A neutral P vacancy (next to 3 Al and 1 In) in InAl2P3 (P3m1) (24-atom cell) was studied in HSE06, where its theoretical maximum gap around the Fermi energy equals 0.399 eV and its theoretical ε(lowest unoccupied) − ε(highest occupied) equals 0.000 eV. half-Heusler LiMgBi was studied in HSE06, where its theoretical maximum gap around the Fermi energy equals 1.111 eV and its theoretical ε(lowest unoccupied) − ε(highest occupied) equals 1.111 eV. As measured, it has a band gap of 0.4 eV (antifluorite type). A neutral H interstitial in C (Fd-3m) (32-atom cell) was studied in PBE0 (remark: doubtful), where its theoretical maximum gap around the Fermi energy equals 2.295 eV. In the lab, C (diamond, Fd-3m) shows a band gap of 5.47 eV (undoped). monoclinic ordered Sn$_{0.5}$GeSi$_{1.5}$N$_{4}$ (C2) was studied in PBEsol, where its theoretical maximum gap around the Fermi energy equals 2.287 eV and its theoretical ε(lowest unoccupied) − ε(highest occupied) equals 2.287 eV.